DFT results

- Cs2Ba2Te3 in R-3m, rhombohedral: r²SCAN+rVV10 shear modulus G 10 GPa, Young's modulus 26 GPa
- CuZn6AlTe2S6 in Cm, monoclinic: r²SCAN formation energy per atom -0.81 eV per atom